First-principles data

Calculations on Zr$_{2}$Sc$_{2}$SiGe$_{3}$As$_{4}$ (Fmm2, No. 42) with PET-MAD-S 1.6 (machine-learned potential) yield an atomic volume of 19.0 A^3/atom.
Calculations on MoN (P63/mmc) (+1.5% uniaxial strain along [0001], other dimensions held) with r2SCAN yield an electrical resistivity at 300 K of 20.0 μΩ·cm.